| Formula | Case | Functional | Remark | Specific resistance added to the clean boundary's [fΩ m²] | Specific resistance [fΩ m²] | Mean electron reflection probability [%] | Landauer conductance per area [×10¹⁵ S/m²] |
|---|---|---|---|---|---|---|---|
| Ni at the Σ9 (221)[1-10] symmetric tilt grain boundary in fcc Rh | substituting for Rh, 1.15 solute atoms per nm² | LDA + Landauer transport | the same calculation in r2SCAN missed its lab check on pure metals' clean boundaries; what a magnetic solute adds depends strongly on the functional; the functionals differ on the solute's moment; may not be converged; its magnetic state is unsure | 0.020 | 0.427 | 49.0 | 1.147 |
| Ni at the symmetric Σ11 (332)[1$\bar{1}$0] tilt GB in face-centered cubic Cu | taking the place of copper atoms, 3.34 solute atoms per square nanometre | r2SCAN + Landauer transport | this method missed its lab check on pure metals' clean boundaries; the solute hardly binds there; the solute's site lies off the boundary plane; may not be converged | 0.037 | 0.220 | 19.8 | 0.9006 |
| Sn at the [1$\bar{1}$0]-tilt Σ3 (112) coherent twin boundary in body-centered cubic W | taking the place of tungsten atoms, 2.71 solute atoms per square nanometre | r2SCAN + Landauer transport | this method missed its lab check on pure metals' clean boundaries; may not be converged | 0.611 | 1.61 | 57.4 | 0.3571 |
| intergranular S in hcp Ru (Σ7 (0001) twist boundary) | taking the place of ruthenium atoms, 0.75 solute atoms per square nanometre | LAK + Landauer transport | the same calculation in r2SCAN missed its lab check on pure metals' clean boundaries; may not be converged | 0.004 | 0.637 | 51.9 | 0.8145 |
| Mo at the Σ5(001) twist GB in fcc Ir | taking the place of iridium atoms, 2.71 solute atoms per square nanometre | PBEsol + Landauer transport | the same calculation in r2SCAN missed its lab check on pure metals' clean boundaries; may not be converged | 0.117 | 0.718 | 59.4 | 0.8275 |
| Cu substituting for Al at the (112)[1-10] symmetric tilt grain boundary in θ-CuAl2 | 1.21 solute atoms per nm² | r2SCAN + Landauer transport | this method missed its lab check on pure metals' clean boundaries; may include another fault beside the boundary; a lower structure may exist; may not be converged | -0.018 | 0.570 | 36.2 | 0.6343 |
| substitutional Co on the Al site at the Σ7(321)[$\bar{1}$11] symmetric tilt grain boundary in CsCl-type NiAl | solute concentration per unit boundary area: 1.09 nm⁻² | PBEsol + Landauer transport | the same calculation in r2SCAN missed its lab check on pure metals' clean boundaries; what a magnetic solute adds depends strongly on the functional; may not be converged | 0.063 | 0.772 | 44.7 | 0.5791 |
| Cu substituting for Ni at the (111) twin boundary in MnP-type NiSi | 0.88 solute atoms per nm² | r2SCAN + Landauer transport | this method missed its lab check on pure metals' clean boundaries; may not be converged | -0.020 | 1.53 | 48.4 | 0.3160 |
| Zn at the symmetric Σ11 (113)[1$\bar{1}$0] tilt GB in face-centered cubic Al | taking the place of aluminum atoms, 1.08 solute atoms per square nanometre | LAK + Landauer transport | the same calculation in r2SCAN missed its lab check on pure metals' clean boundaries; may not be converged | 0.009 | 0.370 | 34.2 | 0.9263 |
| Ag at the Σ11(113)[1$\bar{1}$0] STGB in bcc Mo | taking the place of molybdenum atoms, 3.04 solute atoms per square nanometre | LAK + Landauer transport | the same calculation in r2SCAN missed its lab check on pure metals' clean boundaries; may not be converged | 0.266 | 1.18 | 58.0 | 0.4934 |
| substitutional Ni on the Al site at the Σ7(321)[$\bar{1}$11] symmetric tilt grain boundary in CsCl-type RuAl | solute concentration per unit boundary area: 3.0 nm⁻² | r2SCAN + Landauer transport | this method missed its lab check on pure metals' clean boundaries; may not be converged | 0.21 | 1.33 | 64.5 | 0.4858 |
| Ru on Ti sites of the (113) twin boundary in the C54 polymorph of TiSi$_2$ | 2.79 solute atoms per nm², axes named a < b < c | r2SCAN + Landauer transport | this method missed its lab check on pure metals' clean boundaries; the solute changed the boundary's structure; may not be converged | 0.76 | 2.43 | 59.3 | 0.2442 |
| Ru_Si at the Σ9 (221)[1$\bar{1}$0] STGB in fluorite-type CoSi$_2$ | solute concentration per unit boundary area: 2.36 nm⁻² | PBEsol + Landauer transport | the same calculation in r2SCAN missed its lab check on pure metals' clean boundaries; may not be converged | 0.7 | 2.60 | 68.0 | 0.2619 |
| Mo substituting for Sc at the Σ5 (310)[001] symmetric tilt grain boundary in L12 Al3Sc | 0.95 solute atoms per nm² | PBEsol + Landauer transport | the same calculation in r2SCAN missed its lab check on pure metals' clean boundaries; may not be converged | 0.11 | 1.87 | 52.0 | 0.2788 |